{"compound": "(101̄0) HfZr₂Co₃ surface", "space_group": "P3̄m1, #164", "system": "7.7 Å thick film", "method": "HSE06", "density of electronic states g(E) within roughly 0.2 eV on either side of the Fermi level [states/eV per atom]": 0.401, "spin polarization near EF [%]": 12.14, "largest atomic spin magnetic moment [μB]": 1.658}
{"compound": "LaPb", "space_group": "I4₁/amd, #141", "method": "LDA", "density of electronic states g(E) within roughly 0.2 eV on either side of the Fermi level [states/eV per atom]": 0.740, "average Fermi velocity [10⁵ m/s]": 4.792}
{"compound": "(110) ZrAlMoN₃ surface", "space_group": "I4mm, #107", "system": "6.5 Å thick film", "method": "r²SCAN", "remark": "doubtful", "density of electronic states g(E) within roughly 0.2 eV on either side of the Fermi level [states/eV per atom]": 0.496}
{"compound": "(101̄0) Sc₃CoIn₃Ge₂ surface", "space_group": "P6̄2m, #189", "system": "12.1 Å thick film", "method": "PBEsol", "density of electronic states g(E) within roughly 0.2 eV on either side of the Fermi level [states/eV per atom]": 0.562}
{"compound": "(110) MgHf₂Zr surface", "space_group": "P4mm, #99", "system": "8.8 Å thick film", "method": "r²SCAN", "density of electronic states g(E) within roughly 0.2 eV on either side of the Fermi level [states/eV per atom]": 0.943}
{"compound": "VW₂Si₆", "space_group": "I4/mmm, #139", "method": "r2SCAN-L", "density of electronic states g(E) within roughly 0.2 eV on either side of the Fermi level [states/eV per atom]": 0.271}
{"compound": "In₂Sb₂S₃Te₃", "space_group": "Pm, #6", "system": "two-dimensional structure, 1 layer thick", "method": "HSE06+D3(BJ)", "density of electronic states g(E) within roughly 0.2 eV on either side of the Fermi level [states/eV per atom]": 0.170}
{"compound": "MnAl₂", "space_group": "Fddd, #70", "method": "r²SCAN", "density of electronic states g(E) within roughly 0.2 eV on either side of the Fermi level [states/eV per atom]": 0.616, "spin polarization near EF [%]": -46.19, "largest atomic spin magnetic moment [μB]": 2.745}